{"compound": "MgZn4Te5", "space_group": "#160", "system": "(11-20)-oriented surface, slab thickness = 8.8 Å", "method": "DFT (PBE)", "⟨dNN⟩ [angstrom]": 2.645, "distance between the top and bottom atomic planes of the slab [angstrom]": 7.436, "minimum distance between any two atoms [angstrom]": 2.615}
{"compound": "Sn3GeSe4", "space_group": "#8", "system": "freestanding sheet, 2-layer", "method": "DFT (PBE)", "remark": "doubtful", "ionization potential (IP) [eV]": 3.48}
{"compound": "VTiSi4", "space_group": "#12", "method": "revPBE", "N(E) within ~0.4 eV of EF [states/eV per atom]": 0.445}
{"compound": "Ti2BC", "space_group": "#11", "method": "DFT (PBEsol)", "minimum distance between any two atoms [angstrom]": 1.792}
{"compound": "Zn5C2Te", "space_group": "#157", "system": "neutral zinc vacancy (V_{Zn}) (site 2 of 2), -2% biaxial epitaxial strain on (0001) (ordered-phase indexing), 24-atom simulation cell, elemental phases as reference", "method": "SevenNet-0 (machine-learned potential)", "energy of formation [eV]": 1.34}
{"compound": "Fe2CoNi", "space_group": "P4/mmm", "system": "(110) surface, 6.1 Å film", "method": "DFT (PBE)", "E_vac − EF [eV]": 4.47}
{"compound": "BaSrTi2O6", "space_group": "Fm-3m", "method": "MACE-MPA-0 (machine-learned potential)", "remark": "doubtful: the cell and its end members may not have kept one structure", "mixing enthalpy with respect to I4/mcm SrTiO3 and I4/mcm BaTiO3 [meV per atom]": 6.666}
{"compound": "Fe2As", "space_group": "P4/nmm", "method": "DFT (PBEsol)", "N(E) within ~0.2 eV of EF [states/eV per atom]": 0.996, "spin polarization near the Fermi level [%]": -73.99, "largest atomic spin magnetic moment [μ_B]": 2.173, "lab value": "ordered moment = 1.28 μB (for Fe, 290 K, Fe I site)"}
{"compound": "Cs2TiBrICl4", "space_group": "#107", "system": "(100)-oriented surface, slab thickness = 11.1 Å", "method": "DFT (PBE)", "ionization potential (IP) [eV]": 6.10}
{"compound": "MgZnO2", "space_group": "Cm", "system": "neutral Mg vacancy (site 2 of 3), 36-atom cell, from the pure elements", "method": "DFT (PBEsol)", "energy of formation [eV]": 8.44}
{"compound": "Ti2WMoSi4", "space_group": "#25", "system": "hafnium atom occupying a titanium lattice site (Hf_{Ti}) (next to 6 Si, 2 Ti and 4 W), site fraction 1/8", "method": "DFT (PBEsol)", "substitution energy [eV]": 0.44}
{"compound": "spinel CdIn2O4", "space_group": "Fd-3m", "system": "neutral H interstitial, 28-atom cell", "method": "r2SCAN meta-GGA", "largest displacement magnitude among host-lattice atoms [angstrom]": 0.378}